DFT results

formula & symmetry & system & functional & remark & vertical emission energy if radiative (hole capture at charge -1) [eV] & vertical photoionization energy (hole release from charge 0) [eV] \\
\hline
HfZrO4 & Pc & Sc on Hf's site next to a vacancy of O, on the O site with 2 Hf + 2 Zr neighbours at a mean 2.19 Å, net spin 1 μB at charge 0 and 0 μB at charge -1, in a metastable form at charge 0 & DFT-HSE06 & the host also self-traps holes; such energies were too low in their lab check & 3.15 & 4.99 \\